DFT results

HSE06 ΔSCF gives an O atom (bonded to 2 Ga at 1.80 to 1.91 Å and 1 Zn at 1.95 Å; 2.7 Å from the defect's centre; 5.6 Å into the amorphous InGa3Zn2O8 from the other interface) at an O vacancy with added N (charge 0; spin moment 1 μB; 6.4 Å into the amorphous InGa3Zn2O8 from the interface) in a stack of amorphous HfO$_2$ film on amorphous InGa$_3$Zn$_2$O$_8$ (remark: atoms' shifts narrowly missed their lab check; one small model of the interface; the mean of any spin-split line) a core-level O 1s binding-energy shift (relative to the same atom without the defect) of -0.03 eV.